First-principles data

lead cadmium sulfide (Pb$_2$CdS$_3$) (Immm) | DFT-r2SCAN | volume: 24.5 Å³/atom
sodium lutetium scandium telluride (Na$_2$LuScTe$_4$) (P2/m) | DFT-r2SCAN | energy of formation: -1.46 eV/atom
Hg3 S1 Se5 Zn3 (P3m1) | vdW-DF-cx | energy of formation: -0.41 eV/atom
ilmenite-type ZnTiO3 (R-3), +1% biaxial strain in the (0001) plane | mBJ | calculated band gap: 4.00 eV; vs experimental value: unstrained ZnTiO3 (R-3): band gap = 3.06 eV
Fe3Sn2 (R-3m) | MS0 | density of states within about 0.2 eV of the Fermi level: 0.399 states/eV per atom | spin polarisation near the Fermi level: 9.60 % | largest spin moment on one atom: 2.310 μB; vs experimental value: ordered moment = 2.02 μB (rhombohedral, for Fe, 4.2 K)
MgCdSn2O4 (Pmm2) | rev-vdW-DF2 (remark: doubtful) | hole mass (harmonic mean over directions): 0.855 m_e
Y$_2$AuMg intermetallic (Fm-3m), under biaxial strain of +1% in the (111) plane | DFT (LDA) | density of states within about 0.2 eV of the Fermi level: 0.896 states/eV per atom | mean Fermi velocity: 3.208 10⁵ m/s
Sr3Hf2S7 (I4/mmm) | DFT-r2SCAN | volume: 25.1 Å³/atom
Ga4Al2PSb5 (P3m1), +0.75% uniaxial strain along [1-100] | DFT-HSE06 | calculated smallest direct gap: 0.400 eV
vanadium monotelluride (Cmcm) | DFT-PBEsol | net moment: 0.00 μB/atom
MnNi7 (P-6m2) | MACE-MPA-0 (machine-learned potential) | volume: 11.1 Å³/atom
tantalum selenide (Ta$_2$Se$_5$) (Pmmn) | HISS | calculated band gap: 1.58 eV
FePtNi$_4$ intermetallic (C2/m), [001]–[010] shear strain: +3.6% | EAM (force field) | energy relative to the unstrained cell: 4.996 meV/atom | shear stress: 3.925 GPa
MgYRh$_2$Ga$_2$ intermetallic (P-3m1) | MACE-MPA-0 (machine-learned potential) | energy of formation: -0.74 eV/atom
LiSb3O8 (C2/m) | DFT-HSE06 | calculated band gap: 1.99 eV
Hg4 Mg1 Se1 Te4 (R3m) | PET-OMat-S+D3(BJ) (machine-learned potential) (remark: without LO-TO splitting) | top optical phonon: 260 cm-1